Calculated properties

- pyrochlore iridate Y2Ir2O7: SevenNet-l3i5 (machine-learned potential) volume 12.3 Å³/atom
- AgAlMg6 (I4/mmm, No. 139): MACE-MPA-0 (machine-learned potential) volume 21.0 Å³/atom
- Ag2Ga2InSn3 (C222, No. 21): HSEsol (remark: doubtful: it relaxed to a cell whose proportions differ from the given one's by over 8%) volume 21.6 Å³/atom
- NbO4Ti (I41md, No. 109): SevenNet-l3i5 (machine-learned potential) volume 11.5 Å³/atom